Compound & Space group & Case & Functional & Calculated max. energy gap near E$_F$ [eV] & Calculated energy of the lowest unoccupied state relative to the highest occupied state [eV] \\
\hline
tetragonal Al$_2$AsSb & P-4m2, No. 115 & neutral antisite Sb on the As sublattice (Sb$_{As}$), calculated in a cell of 32 atoms & HSE06@PBE & 1.365 & 1.365 \\
trigonal Ga$_3$InS$_3$Se & P3m1, No. 156 & - & PBE0+D3(BJ) & 2.725 & 2.725 \\